Simulation summary

Gd₄SiS₃ (100) (I4/mmm) was studied in r²SCAN (remark: on (100), next to Gd and Si), where its barrier to splitting adsorbed H2 in r2SCAN equals 0.63 eV, its barrier to splitting gaseous H2 in r2SCAN equals 0.434 eV, its energy of H2's fragments side by side in r2SCAN equals 0.24 eV and its transition-state energy for splitting H2 in r2SCAN equals 0.43 eV.
Ba₁₆Mn₇ZrO₃₂ (C2/m) was studied in r2SCAN+U, where its formation energy equals -2.73 eV per atom.
ScW₂ (Fd3̄m) was studied in r²SCAN, where its formation energy equals 0.09 eV per atom.
Sc₃SbSe₂ (C2/c) was studied in r²SCAN, where its elongation of the equilibrium shape equals 1, its flatness of the equilibrium shape equals 1, its mean surface energy of the equilibrium shape equals 0.467 J/m², its formation energy of a 5 nm particle equals -1.470 eV per atom and its sphericity of the equilibrium shape equals 0.81.
BiCu₃Se₄ (102) (I4̄2m) was studied in r²SCAN, where its surface energy equals 0.28 J/m².
K₂CuCl₅ (103) (I4mm) was studied in r2SCAN+rVV10, where its surface energy equals 0.24 J/m².
Within B3LYP, AlSn₁₅O₃₂ (Fmmm) is found to have a computed band gap of 1.09 eV.
Within r²SCAN, MnPt₅As (P4/mmm) is found to have a volume of 15.8 Å³ per atom.
Within r2SCAN+rVV10, TeS₄O₁₄ (110) (P2₁/c) is found to have a surface energy of 0.21 J/m².
Tb₂PdAl₄Ge₂ (I4/mmm) was studied in r²SCAN, where its shear modulus equals 59 GPa and its Young's modulus equals 146 GPa.
Within r2SCAN+rVV10, Hf3SnC (Cmcm) is found to have a volume of 18.0 Å³ per atom.
Within a calculation of effective masses (r2SCAN on HSE06's structure, without spin-orbit coupling), In₂HfS₃ (P2₁/m) is found to have a holes' distance to the next band at their edge of 1.49 eV.
Within r²SCAN, TiNb₄C₄ (I4/m) (remark: the magnetic order is undecided) is found to have a net magnetic moment of 0.04 μB per atom.
hexagonal Li₂O₂ (0001) (P6₃/mmc) was studied in r²SCAN, where its surface energy equals 0.97 J/m².
Within r2SCAN+rVV10, La₂MoO₆ (I4₁/acd) is found to have a bulk modulus of 109 GPa.
NaBeSb (P6₃/mmc) was studied in r2SCANh, where its computed least direct gap equals 2.36 eV, its computed band gap with spin-orbit coupling equals 1.43 eV, its density equals 3.69 g/cm³ and its energy above competing phases equals -8 meV/atom. In the lab, it shows a density of 3.71 g/cm³ (Ni2In type, directly measured density).